DFT results

I4/mmm TiAl3(001) on Cmc21 Gd3GaO6(110) by r2SCAN+rVV10 → shortest distance across 1.80 Å, interface dipole 1.75 eV
Pnma Ni2Ge(100) on C2/c LuNbO4(010) by r2SCAN+rVV10 → shortest distance across 1.88 Å, interface dipole 0.846 eV
iron(110)/copper indium telluride (110) junction, coincidence cell 2 by r2SCAN+rVV10 → shortest distance across 2.51 Å, interface dipole 0.291 eV
Im-3m Fe(110) on F-43m CdTe(110), fit 2 by r2SCAN+rVV10 → shortest distance across 2.55 Å, interface dipole 0.973 eV
aluminum(110)/scandium oxide (110) junction by r2SCAN+rVV10 → shortest distance across 1.82 Å, interface dipole 2.27 eV
Cu3Au(111)/lanthanum oxyselenide (0001) junction by r2SCAN+rVV10 → shortest distance across 2.05 Å, interface dipole 1.70 eV
silver(110)/OsAl2(110) junction, coincidence cell 3 by r2SCAN+rVV10 → shortest distance across 2.63 Å, interface dipole -0.697 eV
Pbam Ti9Se2(010) on P4/nmm BaHCl(001) by r2SCAN+rVV10 → shortest distance across 2.56 Å, interface dipole 0.732 eV
potassium(110)/potassium peroxide (110) junction by r2SCAN+rVV10 → shortest distance across 2.55 Å, interface dipole 1.74 eV
platinum(110)/La4O4Se3(100) junction by r2SCAN+rVV10 → shortest distance across 2.08 Å, interface dipole 2.06 eV
bcc tungsten(111)/rhombohedral indium monoselenide (0001) junction, coincidence cell 2 by r2SCAN+rVV10 → shortest distance across 2.47 Å, interface dipole -0.989 eV
LaRh2(111)/indium antimonide (111)A junction by r2SCAN+rVV10 → shortest distance across 2.61 Å, interface dipole -1.23 eV
aluminum(110)/zinc phosphide (100) junction, coincidence cell 2 by r2SCAN+rVV10 → shortest distance across 2.32 Å, interface dipole -0.526 eV
tantalum(110)/rhombohedral gallium oxide (01-12) junction, coincidence cell 2 by r2SCAN+rVV10 → shortest distance across 2.05 Å, interface dipole 1.10 eV
C2/m CuAl(001) on I4mm BaSrTi2O6(110) [perovskite (100)] by r2SCAN+rVV10 → shortest distance across 1.85 Å, interface dipole -0.216 eV
Pm-3n W(111) on P63/mmc SrIn2P2(0001) by r2SCAN+rVV10 → shortest distance across 2.67 Å, interface dipole 0.533 eV
P4/nmm Ta2Se(001) on P63mc AlN(10-10) by r2SCAN+rVV10 → shortest distance across 2.77 Å, interface dipole -0.610 eV
Ta4AlC3(0001)/barium selenide (100) junction by r2SCAN+rVV10 → shortest distance across 2.69 Å, interface dipole 2.80 eV
Fm-3m Pt(111) on R-3c NdAlO3(0001) by r2SCAN+rVV10 → shortest distance across 2.09 Å, interface dipole 1.24 eV
I-42d AgGaS2(110) on P41212 SiO2(101) by r2SCAN+rVV10 → shortest distance across 1.81 Å, interface dipole -1.95 eV
aluminum(111)/gallium(II) sulfide (0001) junction by r2SCAN+rVV10 → shortest distance across 3.16 Å, interface dipole -0.0825 eV
gold(111)/Ba3GeO(010) junction by r2SCAN+rVV10 → shortest distance across 3.12 Å, interface dipole 3.05 eV
P63/mmc Mg(10-11) on P63mc KSnAs(10-10) by r2SCAN+rVV10 → shortest distance across 2.79 Å, interface dipole 0.953 eV
vanadium(110)/rhombohedral gallium oxide (0001) junction by r2SCAN+rVV10 → shortest distance across 2.13 Å, interface dipole 1.12 eV
tin(100)/CaMg2As2(0001) junction, coincidence cell 3 by r2SCAN+rVV10 → shortest distance across 2.92 Å, interface dipole 0.777 eV
rhodium monotelluride (10-10)/AlGaAs2(100) [zincblende (110)] junction by r2SCAN+rVV10 → shortest distance across 2.51 Å, interface dipole 0.223 eV
silica(101) [I-42d]/arsenic pentoxide (110) junction by r2SCAN+rVV10 → shortest distance across 1.67 Å
niobium diselenide (0001)/zinc metavanadate (001) junction, coincidence cell 3 by r2SCAN+rVV10 → shortest distance across 2.99 Å, interface dipole -0.145 eV
thorium monotelluride (111)/tungsten diselenide (0001) junction by r2SCAN+rVV10 → shortest distance across 3.02 Å, interface dipole -1.40 eV
ruthenium(0001)/RbNdS2(10-14) junction by r2SCAN+rVV10 → shortest distance across 2.47 Å, interface dipole 2.64 eV
titanium nitride (100)/zinc gallium telluride (100) junction by r2SCAN+rVV10 → shortest distance across 2.74 Å, interface dipole -2.82 eV
aluminum(100)/iron monosilicide (100) junction by r2SCAN+rVV10 → shortest distance across 2.29 Å, interface dipole -0.357 eV